Calculated properties

| compound | symmetry | case | method | near-Fermi-level density of states (DOS, window half-width ≈ 0.2 eV) [states/eV per atom] |
|---|---|---|---|---|
| MoAs2 (molybdenum diarsenide) | I4/mmm, tetragonal | (1 0 0) slab, t_film = 8.4 Å | LDA | 0.802 |